rhombohedral cesium magnesium cadmium fluoride Cs4Mg3CdF12 in R-3m
functional: r2SCAN shifted to the HSE06 gap
optical absorption edge at 1 μm⁻¹ (direct transitions only): 7.92 eV
calculated absorption onset relative to the band gap: 0.16 eV
optical absorption edge at 10 μm⁻¹ (direct transitions only): 8.40 eV
589 nm absorption coefficient due to k-conserving transitions: 0.00 per μm
theoretical maximum power conversion efficiency of a 0.5 μm thick solar cell from direct absorption: 0.0 %

monoclinic Ga2MnBr6Cl2 in C2/m
functional: r2SCAN+U+rVV10 shifted to the HSE06 gap
optical absorption edge at 1 μm⁻¹ (direct transitions only): 4.53 eV
calculated absorption onset relative to the band gap: 0.29 eV
optical absorption edge at 10 μm⁻¹ (direct transitions only): 4.96 eV
589 nm absorption coefficient due to k-conserving transitions: 0.00 per μm
theoretical maximum power conversion efficiency of a 0.5 μm thick solar cell from direct absorption: 0.0 %

Rb2VF6 in Immm
functional: r2SCAN+U shifted to the HSE06 gap
optical absorption edge at 1 μm⁻¹ (direct transitions only): 3.42 eV
calculated absorption onset relative to the band gap: 0.10 eV
optical absorption edge at 10 μm⁻¹ (direct transitions only): 6.57 eV
589 nm absorption coefficient due to k-conserving transitions: 0.00 per μm
theoretical maximum power conversion efficiency of a 0.5 μm thick solar cell from direct absorption: 0.3 %

tetragonal NaNbO3 in P4/mbm
functional: r2SCAN shifted to the HSE06 gap
optical absorption edge at 1 μm⁻¹ (direct transitions only): 3.83 eV
calculated absorption onset relative to the band gap: 0.82 eV
optical absorption edge at 10 μm⁻¹ (direct transitions only): 3.95 eV
589 nm absorption coefficient due to k-conserving transitions: 0.00 per μm
theoretical maximum power conversion efficiency of a 0.5 μm thick solar cell from direct absorption: 0.3 %

CsPaB2O6 in Pmn21
functional: r2SCAN shifted to the HSE06 gap
optical absorption edge at 1 μm⁻¹ (direct transitions only): 5.74 eV
calculated absorption onset relative to the band gap: 0.48 eV
optical absorption edge at 10 μm⁻¹ (direct transitions only): 5.89 eV
589 nm absorption coefficient due to k-conserving transitions: 0.00 per μm
theoretical maximum power conversion efficiency of a 0.5 μm thick solar cell from direct absorption: 0.0 %

orthorhombic TaSr2LiN3F in Pbca
functional: r2SCAN shifted to the HSE06 gap
optical absorption edge at 1 μm⁻¹ (direct transitions only): 4.14 eV
calculated absorption onset relative to the band gap: 0.04 eV
optical absorption edge at 10 μm⁻¹ (direct transitions only): 4.35 eV
589 nm absorption coefficient due to k-conserving transitions: 0.00 per μm
theoretical maximum power conversion efficiency of a 0.5 μm thick solar cell from direct absorption: 0.0 %

C15H14Cl2FNO3 in P-1
functional: r2SCAN+rVV10 shifted to the HSE06 gap
optical absorption edge at 1 μm⁻¹ (direct transitions only): 4.33 eV
calculated absorption onset relative to the band gap: 0.05 eV
optical absorption edge at 10 μm⁻¹ (direct transitions only): 4.33 eV
589 nm absorption coefficient due to k-conserving transitions: 0.00 per μm
theoretical maximum power conversion efficiency of a 0.5 μm thick solar cell from direct absorption: 0.0 %

rhombohedral potassium protactinium nitride KPaN2 in R-3m
functional: r2SCAN shifted to the HSE06 gap
optical absorption edge at 1 μm⁻¹ (direct transitions only): 3.68 eV
calculated absorption onset relative to the band gap: 0.34 eV
optical absorption edge at 10 μm⁻¹ (direct transitions only): 3.85 eV
589 nm absorption coefficient due to k-conserving transitions: 0.00 per μm
theoretical maximum power conversion efficiency of a 0.5 μm thick solar cell from direct absorption: 0.5 %

TlPmGeS4 in P21/m
functional: r2SCAN+rVV10 shifted to the HSE06 gap
remark: 4f levels left out
optical absorption edge at 1 μm⁻¹ (direct transitions only): 3.34 eV
calculated absorption onset relative to the band gap: 0.50 eV
optical absorption edge at 10 μm⁻¹ (direct transitions only): 3.92 eV
589 nm absorption coefficient due to k-conserving transitions: 0.00 per μm
theoretical maximum power conversion efficiency of a 0.5 μm thick solar cell from direct absorption: 2.4 %

tetragonal rubidium thallium magnesium bromide Rb2TlMg2Br7 in I4/mmm
functional: r2SCAN shifted to the HSE06 gap+SOC
optical absorption edge at 1 μm⁻¹ (direct transitions only): 4.45 eV
calculated absorption onset relative to the band gap: 0.06 eV
optical absorption edge at 10 μm⁻¹ (direct transitions only): 4.85 eV
589 nm absorption coefficient due to k-conserving transitions: 0.00 per μm
theoretical maximum power conversion efficiency of a 0.5 μm thick solar cell from direct absorption: 0.0 %

rhombohedral SrZrB2O6 in R-3
functional: r2SCAN shifted to the HSE06 gap
optical absorption edge at 1 μm⁻¹ (direct transitions only): 6.51 eV
calculated absorption onset relative to the band gap: 0.02 eV
optical absorption edge at 10 μm⁻¹ (direct transitions only): 6.79 eV
589 nm absorption coefficient due to k-conserving transitions: 0.00 per μm
theoretical maximum power conversion efficiency of a 0.5 μm thick solar cell from direct absorption: 0.0 %

rhombohedral N3H12O7P in R3c
functional: r2SCAN+rVV10 shifted to the HSE06 gap
optical absorption edge at 1 μm⁻¹ (direct transitions only): 7.51 eV
calculated absorption onset relative to the band gap: 0.35 eV
optical absorption edge at 10 μm⁻¹ (direct transitions only): 8.68 eV
589 nm absorption coefficient due to k-conserving transitions: 0.00 per μm
theoretical maximum power conversion efficiency of a 0.5 μm thick solar cell from direct absorption: 0.0 %

monoclinic thallium molybdenum oxide Tl2MoO4 in C2
functional: r2SCAN shifted to the HSE06 gap
optical absorption edge at 1 μm⁻¹ (direct transitions only): 4.30 eV
calculated absorption onset relative to the band gap: 0.17 eV
optical absorption edge at 10 μm⁻¹ (direct transitions only): 4.35 eV
589 nm absorption coefficient due to k-conserving transitions: 0.00 per μm
theoretical maximum power conversion efficiency of a 0.5 μm thick solar cell from direct absorption: 0.0 %

Na2CuNiF6 in P21/c
functional: r2SCAN+U shifted to the HSE06 gap
optical absorption edge at 1 μm⁻¹ (direct transitions only): 4.38 eV
calculated absorption onset relative to the band gap: 0.10 eV
optical absorption edge at 10 μm⁻¹ (direct transitions only): 5.88 eV
589 nm absorption coefficient due to k-conserving transitions: 0.00 per μm
theoretical maximum power conversion efficiency of a 0.5 μm thick solar cell from direct absorption: 0.0 %

tetragonal zinc aluminum sulfide ZnAl2S4 in I-4
functional: r2SCAN shifted to the HSE06 gap
optical absorption edge at 1 μm⁻¹ (direct transitions only): 4.45 eV
calculated absorption onset relative to the band gap: 0.16 eV
optical absorption edge at 10 μm⁻¹ (direct transitions only): 5.08 eV
589 nm absorption coefficient due to k-conserving transitions: 0.00 per μm
theoretical maximum power conversion efficiency of a 0.5 μm thick solar cell from direct absorption: 0.0 %

rhombohedral GdBa2SbO6 in R-3
functional: r2SCAN shifted to the HSE06 gap
optical absorption edge at 1 μm⁻¹ (direct transitions only): 5.88 eV
calculated absorption onset relative to the band gap: 0.22 eV
optical absorption edge at 10 μm⁻¹ (direct transitions only): 6.41 eV
589 nm absorption coefficient due to k-conserving transitions: 0.00 per μm
theoretical maximum power conversion efficiency of a 0.5 μm thick solar cell from direct absorption: 0.0 %

Rb2TlGaBr4 in P2/m
functional: r2SCAN+rVV10 shifted to the HSE06 gap
optical absorption edge at 1 μm⁻¹ (direct transitions only): 4.09 eV
calculated absorption onset relative to the band gap: 0.29 eV
optical absorption edge at 10 μm⁻¹ (direct transitions only): 4.64 eV
589 nm absorption coefficient due to k-conserving transitions: 0.00 per μm
theoretical maximum power conversion efficiency of a 0.5 μm thick solar cell from direct absorption: 0.0 %

orthorhombic BaSO4 in Cmcm
functional: r2SCAN shifted to the HSE06 gap
optical absorption edge at 1 μm⁻¹ (direct transitions only): 8.40 eV
calculated absorption onset relative to the band gap: 0.92 eV
optical absorption edge at 10 μm⁻¹ (direct transitions only): 8.65 eV
589 nm absorption coefficient due to k-conserving transitions: 0.00 per μm
theoretical maximum power conversion efficiency of a 0.5 μm thick solar cell from direct absorption: 0.0 %

CuSO4 in C2/c
functional: r2SCAN shifted to the HSE06 gap
optical absorption edge at 1 μm⁻¹ (direct transitions only): 4.28 eV
calculated absorption onset relative to the band gap: 0.09 eV
optical absorption edge at 10 μm⁻¹ (direct transitions only): 4.33 eV
589 nm absorption coefficient due to k-conserving transitions: 0.00 per μm
theoretical maximum power conversion efficiency of a 0.5 μm thick solar cell from direct absorption: 0.0 %

RbPO3 in P21/c
functional: r2SCAN shifted to the HSE06 gap
optical absorption edge at 1 μm⁻¹ (direct transitions only): 7.84 eV
calculated absorption onset relative to the band gap: 1.04 eV
optical absorption edge at 10 μm⁻¹ (direct transitions only): 8.88 eV
589 nm absorption coefficient due to k-conserving transitions: 0.00 per μm
theoretical maximum power conversion efficiency of a 0.5 μm thick solar cell from direct absorption: 0.0 %

hexagonal DyK3Si2O7 in P6_3/mcm
functional: r2SCAN shifted to the HSE06 gap
remark: 4f levels left out
optical absorption edge at 1 μm⁻¹ (direct transitions only): 6.35 eV
calculated absorption onset relative to the band gap: 1.03 eV
optical absorption edge at 10 μm⁻¹ (direct transitions only): 7.22 eV
589 nm absorption coefficient due to k-conserving transitions: 0.00 per μm
theoretical maximum power conversion efficiency of a 0.5 μm thick solar cell from direct absorption: 0.0 %

triclinic PtI4O12 in P-1
functional: r2SCAN+rVV10 shifted to the HSE06 gap
optical absorption edge at 1 μm⁻¹ (direct transitions only): 3.56 eV
calculated absorption onset relative to the band gap: 0.20 eV
optical absorption edge at 10 μm⁻¹ (direct transitions only): 4.09 eV
589 nm absorption coefficient due to k-conserving transitions: 0.00 per μm
theoretical maximum power conversion efficiency of a 0.5 μm thick solar cell from direct absorption: 1.0 %

NaPbScF6 in P-31c
functional: r2SCAN shifted to the HSE06 gap+SOC
optical absorption edge at 1 μm⁻¹ (direct transitions only): 6.10 eV
calculated absorption onset relative to the band gap: 0.00 eV
optical absorption edge at 10 μm⁻¹ (direct transitions only): 6.32 eV
589 nm absorption coefficient due to k-conserving transitions: 0.00 per μm
theoretical maximum power conversion efficiency of a 0.5 μm thick solar cell from direct absorption: 0.0 %

Rb2NaUBr6 in P21/c
functional: r2SCAN+U shifted to the HSE06 gap
optical absorption edge at 1 μm⁻¹ (direct transitions only): 3.15 eV
calculated absorption onset relative to the band gap: 0.04 eV
optical absorption edge at 10 μm⁻¹ (direct transitions only): 3.30 eV
589 nm absorption coefficient due to k-conserving transitions: 0.00 per μm
theoretical maximum power conversion efficiency of a 0.5 μm thick solar cell from direct absorption: 2.3 %

C4H6N6O3 in C2/c
functional: r2SCAN+rVV10 shifted to the HSE06 gap
optical absorption edge at 1 μm⁻¹ (direct transitions only): 3.46 eV
calculated absorption onset relative to the band gap: 0.02 eV
optical absorption edge at 10 μm⁻¹ (direct transitions only): 3.50 eV
589 nm absorption coefficient due to k-conserving transitions: 0.00 per μm
theoretical maximum power conversion efficiency of a 0.5 μm thick solar cell from direct absorption: 1.4 %

orthorhombic C10H10Cl4N6Zn in Cmc2_1
functional: r2SCAN+rVV10 shifted to the HSE06 gap
optical absorption edge at 1 μm⁻¹ (direct transitions only): 4.32 eV
calculated absorption onset relative to the band gap: 0.03 eV
optical absorption edge at 10 μm⁻¹ (direct transitions only): 4.77 eV
589 nm absorption coefficient due to k-conserving transitions: 0.00 per μm
theoretical maximum power conversion efficiency of a 0.5 μm thick solar cell from direct absorption: 0.0 %

monoclinic rubidium yttrium chloride RbYCl4 in C2/c
functional: r2SCAN+rVV10 shifted to the HSE06 gap
optical absorption edge at 1 μm⁻¹ (direct transitions only): 6.16 eV
calculated absorption onset relative to the band gap: 0.23 eV
optical absorption edge at 10 μm⁻¹ (direct transitions only): 6.53 eV
589 nm absorption coefficient due to k-conserving transitions: 0.00 per μm
theoretical maximum power conversion efficiency of a 0.5 μm thick solar cell from direct absorption: 0.0 %

monoclinic Pr2Te4O11 in C2/c
functional: r2SCAN shifted to the HSE06 gap
remark: 4f levels left out
optical absorption edge at 1 μm⁻¹ (direct transitions only): 4.85 eV
calculated absorption onset relative to the band gap: 0.18 eV
optical absorption edge at 10 μm⁻¹ (direct transitions only): 4.97 eV
589 nm absorption coefficient due to k-conserving transitions: 0.00 per μm
theoretical maximum power conversion efficiency of a 0.5 μm thick solar cell from direct absorption: 0.0 %

anatase-type SnO2 in I41/amd
functional: r2SCAN shifted to the HSE06 gap
optical absorption edge at 1 μm⁻¹ (direct transitions only): 4.13 eV
calculated absorption onset relative to the band gap: 0.74 eV
optical absorption edge at 10 μm⁻¹ (direct transitions only): 4.77 eV
589 nm absorption coefficient due to k-conserving transitions: 0.00 per μm
theoretical maximum power conversion efficiency of a 0.5 μm thick solar cell from direct absorption: 0.0 %

rhombohedral calcium cadmium cobalt oxide Ca3Cd3CoO8 in R-3m
functional: r2SCAN+U shifted to the HSE06 gap
optical absorption edge at 1 μm⁻¹ (direct transitions only): 3.10 eV
calculated absorption onset relative to the band gap: 0.47 eV
optical absorption edge at 10 μm⁻¹ (direct transitions only): 3.43 eV
589 nm absorption coefficient due to k-conserving transitions: 0.00 per μm
theoretical maximum power conversion efficiency of a 0.5 μm thick solar cell from direct absorption: 3.1 %

rhombohedral potassium manganese bromide K4MnBr6 in R-3c
functional: r2SCAN+U+rVV10 shifted to the HSE06 gap
optical absorption edge at 1 μm⁻¹ (direct transitions only): 5.17 eV
calculated absorption onset relative to the band gap: 0.40 eV
optical absorption edge at 10 μm⁻¹ (direct transitions only): 5.75 eV
589 nm absorption coefficient due to k-conserving transitions: 0.00 per μm
theoretical maximum power conversion efficiency of a 0.5 μm thick solar cell from direct absorption: 0.0 %

monoclinic EuCrO5H in P2_1/c
functional: r2SCAN shifted to the HSE06 gap
optical absorption edge at 1 μm⁻¹ (direct transitions only): 3.17 eV
calculated absorption onset relative to the band gap: 0.00 eV
optical absorption edge at 10 μm⁻¹ (direct transitions only): 3.25 eV
589 nm absorption coefficient due to k-conserving transitions: 0.00 per μm
theoretical maximum power conversion efficiency of a 0.5 μm thick solar cell from direct absorption: 3.0 %